{"formula": "Y3CoZn2", "sg": "P4/mmm, No. 123", "case": "at 3 GPa", "xc": "SevenNet-0 (machine-learned potential)", "cell volume per atom [Å³ per atom]": 20.6}